{"formula": "PbW3Ta2", "sg": "Cmmm", "xc": "r2SCAN", "volume [Å³/atom]": 18}
{"formula": "TaHf2ScC4", "sg": "P2/m", "xc": "PBEsol", "volume [Å³/atom]": 12}
{"formula": "Pd2LaCaAs2", "sg": "P-3m1", "case": "-2.25% biaxial strain in the (0001) plane", "xc": "PBEsol", "volume [Å³/atom]": 21}
{"formula": "Rb2Co2O3F2", "sg": "Cm", "xc": "PBE+U", "volume [Å³/atom]": 19}